Simulation summary

Task: estimate the HSE06-D3(BJ)//r2SCAN+rVV10 result for the etch step (*O)3Si(NH2) + HCl(g) → (*O)3SiCl + NH3(g) (HCl replacing NH2) on α-cristobalite SiO2(101) surface with 4.9 single silanols/nm² (1.63 nm² cell) (remark: r2SCAN+rVV10 missed its lab check on barriers; a higher saddle may lie on the way; the saddle covers only a later part of the step; the saddle covers only part of the step).
Answer: reverse activation energy relative to the adsorbed products 0.36 eV

Q: What does ωB97M-V/C-PCM//B3LYP-D4 give for the aqueous oxidation of the Si-H bond of Si(OSiH3)2(SiH3)-H (a cluster model of silicon's native oxide) by H2O2 (3 further explicit waters, etchant at 1 mol/L, multistep oxidation) (remark: this method missed its lab check; the change with temperature is unreliable)?
A: The log10(k_Eyring/s⁻¹) per bond at 80 °C with 1 mol/L etchant is -6.9.

Task: estimate the HSE06 on r2SCAN geometries result for an O atom (bonded to 2 In and 2 Zn; 3.65 Å from the defect) at an O vacancy holding two H (charge +2; as one H on metal and a hydroxyl; the missing O was bonded to 2 In and 2 Ga; nearest metals Ga at 1.8 Å, Ga at 2.2 Å, In at 2.4 Å, In at 2.5 Å and Zn at 3.5 Å) in amorphous InGaZnO_x (In/Ga/Zn molar ratio 4/2/3) (remark: such values missed their lab check; a learned potential made the glass).
Answer: ¹⁷O quadrupole coupling C_Q (eQV_zz/h) -1.97 MHz

Q: What does PBEsol + a Boltzmann size-effect model give for NbRh (Pmma) ((101) top surface, current along [010], single crystal with fully diffuse surfaces) (remark: not checked against measurements; its bulk resistivity comes from a calculation that missed its lab check; the lattice has imaginary phonons at 295 K in one or more functionals)?
A: The resistivity of a 5 nm wide square wire at 295 K is 41.1 μΩ·cm, the resistivity of a 10 nm wide square wire at 295 K is 36.3 μΩ·cm and the resistivity of a 20 nm wide square wire at 295 K is 33.8 μΩ·cm.

Q: What does optB88-vdW//rev-vdW-DF2 give for SiO* + * → O* + Si* on Mo(321), with * a surface site (remark: the same calculation in rev-vdW-DF2 missed its lab check; the barrier may be too low, as DFT didn't follow the whole path)?
A: The intrinsic activation energy of the surface step, from the adsorbed reactant is 0.42 eV and the E_TS − E(gas-phase reactant) is -3.90 eV.

Q: What does DFT-r2SCAN give for an In atom (bonded to 5 O at 2.07 to 2.22 Å) in a-InGaZnO4 at a low density of 5.24 g/cm³ (defect-free, quenched sample 8) (remark: such values missed their lab check, which had only other elements; a learned potential made the glass)?
A: The C_Q (e²qQ/h) of ¹¹⁵In is 250 MHz and the asymmetry parameter η of the electric field gradient tensor is 0.59.

Q: What does LC-ωPBE-D3(BJ)/SMD//B3LYP-D4 give for Ge–Si bond oxidation in Ge(SiH3)(OH)2-SiH3 (SiGe model cluster) by aqueous HO2⁻ (1 further explicit water, etchant at 1 mol/L, multistep oxidation) (remark: this method missed its lab check; the change with temperature is unreliable; with so few waters the separated reactants lie too high, so the etchant seems too reactive; ωB97M-V's barriers for Ge and SiGe are far above those from measured etch rates)?
A: The log10(k_Eyring/s⁻¹) per bond at 80 °C with 1 mol/L etchant is 4.7.

Task: estimate the r2SCAN+rVV10 result for an unsupported 6-cation-layer (001) slab cleaved from ferroelectric o-HfO2 (Pca21) (polar axis c, with 2 H2O taken up on each face and 1 × (H⁺ taken off on the positive face and H⁺ added on the negative face) per 26 Å² cell) (remark: not checked against measurements).
Answer: mean bond length in cation plane 1 from the P+ surface 2.128 angstrom, mean bond length in cation plane 2 from the P+ surface 2.132 angstrom, mean bond length in cation plane 3 from the P+ surface 2.131 angstrom, mean bond length in cation plane 4 from the P+ surface 2.131 angstrom, mean bond length in cation plane 5 from the P+ surface 2.131 angstrom and mean bond length in cation plane 6 from the P+ surface 2.128 angstrom